{"compound": "gas-phase oxygen transfer Ru(cymene) + N2O → RuO(cymene) + N2", "system": "cymene: p-cymene", "method": "PW6B95-D3(BJ)//ωB97X-D3(BJ) (ωB97X-V for some structures)", "remark": "the same calculation in ωB97M-V missed its lab check on transition metals' reaction enthalpies", "ΔrH(298 K) [kJ/mol]": -327.6}
{"compound": "gas-phase abstraction Rh(EtCp)(chd) + OH → Rh(cyclo[CH2CHCHCHCHCH])(EtCp) + H2O", "system": "chd: 1,3-cyclohexadiene", "method": "r2SCAN-D4//ωB97X-D3(BJ)", "remark": "the same calculation in ωB97M-V missed its lab check on transition metals' reaction enthalpies", "ΔrH(298 K) [kJ/mol]": -146.3}
{"compound": "gas-phase silylation reaction SnCl4 + Si2Cl6 → Sn(SiCl3)Cl3 + SiCl4", "method": "r2SCAN-D4//ωB97X-D3(BJ)", "remark": "not checked against measurements", "ΔrH(298 K) [kJ/mol]": -41.0}
{"compound": "gas-phase reaction CoCp(CO) + Si(OOH)(OSiH3)3 → CoH(OOSi(OSiH3)3)Cp(CO)", "system": "second reactant: a molecular model of a hydroperoxide; surface modeled: silica", "method": "r2SCAN-D4//ωB97X-D3(BJ)", "remark": "not checked against measurements", "ΔrH(298 K) [kJ/mol]": -63.2}
{"compound": "gas-phase OA reaction Rh(C2H4)2(acac) + PH3 ⟶ RhH(C2H4)2(acac)(PH2)", "system": "acac: acetylacetonate", "method": "PBE0-D3(BJ)//ωB97X-D3(BJ)", "remark": "the same calculation in ωB97M-V missed its lab check on transition metals' reaction enthalpies", "ΔrH(298 K) [kJ/mol]": 19.6}
{"compound": "gas-phase abstraction Ru(CH2CHCH2)2(cod) + H → Ru(cyclo[CH2CH2CHCHCH2CHCHCH])(CH2CHCH2)2 + H2", "system": "cod: 1,5-cyclooctadiene", "method": "PW6B95-D3(BJ)//ωB97X-D3(BJ)", "remark": "the same calculation in ωB97M-V missed its lab check on transition metals' reaction enthalpies", "ΔrH(298 K) [kJ/mol]": -38.1}
{"compound": "gas-phase abstraction Ti(CH3)2Cp2 + OH → Ti(CH2)(CH3)Cp2 + H2O", "method": "ωB97M-V//ωB97X-D3(BJ)", "remark": "this method missed its lab check on transition metals' reaction enthalpies", "ΔrH(298 K) [kJ/mol]": -85.0, "reaction free energy ΔG at 100 °C and 1 bar [kJ/mol]": -90.0, "reaction free energy ΔG at 200 °C and 1 bar [kJ/mol]": -91.4, "reaction free energy ΔG at 300 °C and 1 bar [kJ/mol]": -92.9, "reaction free energy ΔG at 400 °C and 1 bar [kJ/mol]": -94.3}
{"compound": "gas-phase ligand-exchange reaction InHCl2 + AlH3 → InH2Cl + AlH2Cl", "method": "ωB97M-V//ωB97X-D3(BJ)", "remark": "not checked against measurements", "ΔrH(298 K) [kJ/mol]": -57.4, "reaction free energy ΔG at 100 °C and 1 bar [kJ/mol]": -61.2, "reaction free energy ΔG at 200 °C and 1 bar [kJ/mol]": -62.4, "reaction free energy ΔG at 300 °C and 1 bar [kJ/mol]": -63.6, "reaction free energy ΔG at 400 °C and 1 bar [kJ/mol]": -64.8}
{"compound": "gas-phase ligand exchange Rh(C2H4)2(acac) + SiH3N(CH3)2 → Rh(N(CH3)2)(C2H4)2 + SiH3OC(CH3)(CHC(CH3)(O))", "system": "acac: acetylacetonate", "method": "ωB97M-V//ωB97X-D3(BJ)", "remark": "not checked against measurements", "ΔrH(298 K) [kJ/mol]": 159.1, "reaction free energy ΔG at 100 °C and 1 bar [kJ/mol]": 152.0, "reaction free energy ΔG at 200 °C and 1 bar [kJ/mol]": 150.0, "reaction free energy ΔG at 300 °C and 1 bar [kJ/mol]": 148.0, "reaction free energy ΔG at 400 °C and 1 bar [kJ/mol]": 145.9}
{"compound": "gas-phase silylation Co(EtCp)2 + SiH4 → Co(EtCp)(SiH3) + EtCpH", "system": "EtCpH: 1-ethylcyclopentadiene", "method": "PBE0-D3(BJ)//ωB97X-D3(BJ)", "remark": "not checked against measurements", "ΔrH(298 K) [kJ/mol]": 127.0}
{"compound": "the gas-phase protolysis Ru(EtCp)(dmpd) + HCOOH → Ru(HCOO)(dmpd) + EtCpH", "system": "EtCpH: 1-ethylcyclopentadiene, dmpd: 2,4-dimethylpentadienyl", "method": "r2SCAN-D4//ωB97X-D3(BJ)", "remark": "the same calculation in ωB97M-V missed its lab check on transition metals' reaction enthalpies", "ΔrH(298 K) [kJ/mol]": 136.9}
{"compound": "gas-phase protolytic ligand exchange between Al(CH3)2Cl and (CH3)3CNH2 forming Al((CH3)3CNH)(CH3)Cl and CH4", "method": "ωB97M-V//ωB97X-D3(BJ)", "ΔrH(298 K) [kJ/mol]": -93.5, "reaction free energy ΔG at 100 °C and 1 bar [kJ/mol]": -76.4, "reaction free energy ΔG at 200 °C and 1 bar [kJ/mol]": -71.4, "reaction free energy ΔG at 300 °C and 1 bar [kJ/mol]": -66.3, "reaction free energy ΔG at 400 °C and 1 bar [kJ/mol]": -61.1}
{"compound": "gas-phase reaction WOF4 + HN(CH3)2 → WO(N(CH3)2)F3 + HF", "method": "PBE0-D3(BJ)//ωB97X-D3(BJ)", "remark": "the same calculation in ωB97M-V missed its lab check on transition metals' reaction enthalpies", "ΔrH(298 K) [kJ/mol]": 18.8}
{"compound": "the gas-phase protolysis Mo(CH3O)F5 + CH3OH → Mo(CH3O)2F4 + HF", "method": "r2SCAN-D4//ωB97X-D3(BJ)", "remark": "the same calculation in ωB97M-V missed its lab check on transition metals' reaction enthalpies", "ΔrH(298 K) [kJ/mol]": -22.6}
{"compound": "gas-phase abstraction reaction of O atoms with Ga(C2H5)3 to give Ga(C2H4)(C2H5)2 and OH", "method": "PW6B95-D3(BJ)//ωB97X-D3(BJ)", "ΔrH(298 K) [kJ/mol]": -64.0}
{"compound": "gas-phase ligand exchange Sc(N(CH3)2)3 + AlCl3 → Sc(N(CH3)2)2Cl + Al(N(CH3)2)Cl2", "method": "ωB97M-V//ωB97X-D3(BJ)", "remark": "not checked against measurements", "ΔrH(298 K) [kJ/mol]": -78.5, "reaction free energy ΔG at 100 °C and 1 bar [kJ/mol]": -82.3, "reaction free energy ΔG at 200 °C and 1 bar [kJ/mol]": -83.5, "reaction free energy ΔG at 300 °C and 1 bar [kJ/mol]": -84.6, "reaction free energy ΔG at 400 °C and 1 bar [kJ/mol]": -85.7}
{"compound": "gas-phase addition of N2H4 to MoO2(acac)2 giving MoO(NH2NH)(acac)2(OH)", "system": "acac: acetylacetonate", "method": "PW6B95-D3(BJ)//ωB97X-D3(BJ)", "remark": "not checked against measurements", "ΔrH(298 K) [kJ/mol]": -9.3}
{"compound": "homogeneous gas-phase protolytic reaction between WOCl3I and HI producing WOCl2I2 and HCl", "method": "CCSD(T)//ωB97X-D3(BJ)", "remark": "the same calculation in ωB97M-V missed its lab check on transition metals' reaction enthalpies", "ΔrH(298 K) [kJ/mol]": 1.2}
{"compound": "vapor-phase oxidative addition Ir(Me-amd)(CO)2 + Si2H6 ⟶ Ir(Me-amd)(SiH3)2(CO)2", "system": "Me-amd: N,N'-dimethylacetamidinate", "method": "PBE0-D3(BJ)//ωB97X-D3(BJ)", "remark": "the same calculation in ωB97M-V missed its lab check on transition metals' reaction enthalpies", "ΔrH(298 K) [kJ/mol]": -98.7}
{"compound": "homogeneous gas-phase protolytic reaction between NiClF and HF producing NiF2 and HCl", "method": "r2SCAN-D4//ωB97X-D3(BJ)", "remark": "the same calculation in ωB97M-V missed its lab check on transition metals' reaction enthalpies", "ΔrH(298 K) [kJ/mol]": 49.0}
{"compound": "homogeneous gas-phase protolytic reaction between Sn(CH3)3F and HF producing Sn(CH3)2F2 and CH4", "method": "r2SCAN-D4//ωB97X-D3(BJ)", "ΔrH(298 K) [kJ/mol]": -99.5}
{"compound": "gas-phase ligand exchange Co(acac)2 + AlH(CH3)2 → CoH(acac) + Al(acac)(CH3)2", "system": "acac: acetylacetonate", "method": "ωB97M-V//ωB97X-D3(BJ)", "remark": "not checked against measurements", "ΔrH(298 K) [kJ/mol]": -70.1, "reaction free energy ΔG at 100 °C and 1 bar [kJ/mol]": -73.9, "reaction free energy ΔG at 200 °C and 1 bar [kJ/mol]": -75.9, "reaction free energy ΔG at 300 °C and 1 bar [kJ/mol]": -78.0, "reaction free energy ΔG at 400 °C and 1 bar [kJ/mol]": -80.4}
{"compound": "gas-phase protolytic ligand exchange between NbI5 and HN(CH3)2 forming Nb(N(CH3)2)I4 and HI", "method": "PBE0-D3(BJ)//ωB97X-D3(BJ)", "remark": "the same calculation in ωB97M-V missed its lab check on transition metals' reaction enthalpies", "ΔrH(298 K) [kJ/mol]": -9.7}
{"compound": "gas-phase ligand-exchange reaction RhHCl2 + AlH3 → RhH2Cl + AlH2Cl", "method": "PW6B95-D3(BJ)//ωB97X-D3(BJ)", "remark": "not checked against measurements", "ΔrH(298 K) [kJ/mol]": -130.4}
{"compound": "homogeneous gas-phase protolytic reaction between RuF5 and HI producing RuF4I and HF", "method": "PW6B95-D3(BJ)//ωB97X-D3(BJ)", "remark": "the same calculation in ωB97M-V missed its lab check on transition metals' reaction enthalpies", "ΔrH(298 K) [kJ/mol]": -124.4}
{"compound": "the gas-phase ligand exchange HfHF3 + AlH3 → HfH2F2 + AlH2F", "method": "r2SCAN-D4//ωB97X-D3(BJ)", "remark": "not checked against measurements", "ΔrH(298 K) [kJ/mol]": 47.0}
{"compound": "homogeneous gas-phase protolytic reaction between Ta(NH2)3I2 and NH3 producing Ta(NH2)4I and HI", "method": "PW6B95-D3(BJ)//ωB97X-D3(BJ)", "remark": "the same calculation in ωB97M-V missed its lab check on transition metals' reaction enthalpies", "ΔrH(298 K) [kJ/mol]": 54.7}
{"compound": "gas-phase ligand exchange ScCp2Cl + Zn(C2H5)2 → Sc(C2H5)Cp2 + Zn(C2H5)Cl", "method": "PW6B95-D3(BJ)//ωB97X-D3(BJ)", "remark": "not checked against measurements", "ΔrH(298 K) [kJ/mol]": 55.5}
{"compound": "Rh(acac) + GeH4 → RhH(GeH3)(acac) (oxidative addition, gas phase)", "system": "acac: acetylacetonate", "method": "ωB97M-V//ωB97X-D3(BJ)", "remark": "this method missed its lab check on transition metals' reaction enthalpies; a ground state's spin is unsure; a species has a lower, rearranged form; the bond is only partly broken in the product", "ΔrH(298 K) [kJ/mol]": -136.4, "reaction free energy ΔG at 100 °C and 1 bar [kJ/mol]": -79.1, "reaction free energy ΔG at 200 °C and 1 bar [kJ/mol]": -63.2, "reaction free energy ΔG at 300 °C and 1 bar [kJ/mol]": -47.4, "reaction free energy ΔG at 400 °C and 1 bar [kJ/mol]": -31.7}
{"compound": "the gas-phase protolysis TiBr3F + HF → TiBr2F2 + HBr", "method": "r2SCAN-D4//ωB97X-D3(BJ)", "remark": "the same calculation in ωB97M-V missed its lab check on transition metals' reaction enthalpies", "ΔrH(298 K) [kJ/mol]": -28.0}
{"compound": "gas-phase ligand-exchange reaction SiHCl(CH3)2 + BH3 → SiH2ClCH3 + BH2CH3", "method": "CCSD(T)//ωB97X-D3(BJ)", "remark": "not checked against measurements", "ΔrH(298 K) [kJ/mol]": -1.3}
{"compound": "gas-phase ligand-exchange reaction TaBr5 + GeH4 → TaHBr4 + GeH3Br", "method": "PW6B95-D3(BJ)//ωB97X-D3(BJ)", "remark": "not checked against measurements", "ΔrH(298 K) [kJ/mol]": 44.4}